Calculated properties

1. GdPdSbO6 (P312, #149): r²SCAN Sb–O nearest-neighbor distance 1.99 Å, Pd–O nearest-neighbor distance 2.00 Å, Gd–O nearest-neighbor distance 2.33 Å
2. SrMnB2O5 (Pbca, #61): r2SCAN+U B–O nearest-neighbor distance 1.36 Å, Mn–O nearest-neighbor distance 2.17 Å, Sr–O nearest-neighbor distance 2.52 Å
3. Rb2TlPuO6 (I4/mmm, #139): r²SCAN Pu–O nearest-neighbor distance 1.90 Å, Tl–O nearest-neighbor distance 2.00 Å, Rb–O nearest-neighbor distance 3.07 Å
4. Ti10GeBi6 (P-31m, #162): r²SCAN Ti–Ge nearest-neighbor distance 2.58 Å, d_NN(Ti–Ti) 2.80 Å, Ti–Bi nearest-neighbor distance 2.83 Å
5. Ba6BiPo2I3 (C2/m, #12): r2SCAN+rVV10 Ba–Bi nearest-neighbor distance 3.43 Å, Ba–Po nearest-neighbor distance 3.50 Å, Ba–I nearest-neighbor distance 3.58 Å
6. Sc3As (Cmcm): r²SCAN Sc–As nearest-neighbor distance 2.76 Å
7. CrNi3Sb4 (P-3m1, #164): r²SCAN d_NN(Ni–Ni) 2.57 Å, Ni–Sb nearest-neighbor distance 2.58 Å, Cr–Ni nearest-neighbor distance 2.72 Å
8. AcBeBrF4 (C2/m, #12): r²SCAN Be–F nearest-neighbor distance 1.52 Å, Ac–F nearest-neighbor distance 2.43 Å, Ac–Br nearest-neighbor distance 3.11 Å
9. Mn2NbSe6 (C2/m): r2SCAN+rVV10 Mn–Se nearest-neighbor distance 2.47 Å, Nb–Se nearest-neighbor distance 2.58 Å
10. Hf5TiN6 (C2/m, #12): r²SCAN Hf–N nearest-neighbor distance 2.23 Å, Ti–N nearest-neighbor distance 2.23 Å
11. La3NTe3 (P21/c, #14): r2SCAN+rVV10 La–N nearest-neighbor distance 2.32 Å, La–Te nearest-neighbor distance 3.14 Å
12. Pd8Ge2Si (C2/m): r²SCAN Pd–Ge nearest-neighbor distance 2.41 Å, Pd–Si nearest-neighbor distance 2.44 Å
13. AgCuFe2O4 (P-6m2, #187): r2SCAN+U Cu–O nearest-neighbor distance 1.83 Å, Fe–O nearest-neighbor distance 2.03 Å, Ag–O nearest-neighbor distance 2.09 Å
14. KAgO (I4/mmm, #139): r²SCAN Ag–O nearest-neighbor distance 2.05 Å, K–O nearest-neighbor distance 2.67 Å
15. C5H10Cl3MoO2 (P-1): r2SCAN+rVV10 H–C nearest-neighbor distance 1.09 Å, C–O nearest-neighbor distance 1.25 Å, Mo–O nearest-neighbor distance 1.65 Å, Mo–Cl nearest-neighbor distance 2.33 Å
16. Li5VO(PO4)2 (Ibam): r2SCAN+U P–O nearest-neighbor distance 1.53 Å, Li–O nearest-neighbor distance 1.92 Å, V–O nearest-neighbor distance 1.97 Å
17. MgPd6Sb (P4/mmm): r²SCAN d_NN(Pd–Pd) 2.77 Å, Mg–Pd nearest-neighbor distance 2.79 Å, Pd–Sb nearest-neighbor distance 2.79 Å
18. Y4ZnAl3 (P4/mmm): r²SCAN Y–Zn nearest-neighbor distance 3.07 Å, Y–Al nearest-neighbor distance 3.12 Å
19. SrMg8Ir4 (I4/mmm): r²SCAN Mg–Ir nearest-neighbor distance 2.72 Å, Sr–Mg nearest-neighbor distance 3.07 Å
20. Ca2PtGe (Amm2, #38): r²SCAN Pt–Ge nearest-neighbor distance 2.46 Å, Ca–Ge nearest-neighbor distance 2.97 Å, Ca–Pt nearest-neighbor distance 2.99 Å
21. La3SbS5Cl2 (Cc, #9): r2SCAN+rVV10 Sb–S nearest-neighbor distance 2.44 Å, La–S nearest-neighbor distance 2.83 Å, La–Cl nearest-neighbor distance 2.91 Å
22. Na2TlPuF6 (R3, #146): r²SCAN Na–F nearest-neighbor distance 2.24 Å, Pu–F nearest-neighbor distance 2.30 Å, Tl–F nearest-neighbor distance 2.71 Å
23. FeIr (C2/m): r²SCAN Fe–Ir nearest-neighbor distance 2.61 Å
24. Rb4LiNp3O12 (Im-3m, #229): r²SCAN Np–O nearest-neighbor distance 1.88 Å, Li–O nearest-neighbor distance 2.43 Å, Rb–O nearest-neighbor distance 3.04 Å
25. Ag2Zr3OF12 (R-3m): r²SCAN Zr–F nearest-neighbor distance 1.98 Å, Zr–O nearest-neighbor distance 2.06 Å, Ag–F nearest-neighbor distance 2.49 Å
26. La6Pt3Ge (P21/m, #11): r²SCAN La–Pt nearest-neighbor distance 2.88 Å, La–Ge nearest-neighbor distance 3.16 Å
27. Li3Nb4VO12 (P1): r2SCAN+U Nb–O nearest-neighbor distance 1.87 Å, Li–O nearest-neighbor distance 2.01 Å, V–O nearest-neighbor distance 2.10 Å
28. La2Rh3Si (R-3m, #166): r²SCAN Rh–Si nearest-neighbor distance 2.57 Å, La–Rh nearest-neighbor distance 2.89 Å
29. Na3Pa2NbN6 (C2/m, #12): r²SCAN Nb–N nearest-neighbor distance 2.15 Å, Pa–N nearest-neighbor distance 2.29 Å, Na–N nearest-neighbor distance 2.55 Å
30. LiRh4In3 (I4/mmm): r²SCAN Rh–In nearest-neighbor distance 2.70 Å, Li–Rh nearest-neighbor distance 2.72 Å
31. BaCdP4O12 (P21/c, #14): r²SCAN P–O nearest-neighbor distance 1.47 Å, Cd–O nearest-neighbor distance 2.25 Å, Ba–O nearest-neighbor distance 2.69 Å
32. Ca2PtAu2 (C2/m, #12): r²SCAN Pt–Au nearest-neighbor distance 2.69 Å, Ca–Au nearest-neighbor distance 2.97 Å, Ca–Pt nearest-neighbor distance 2.98 Å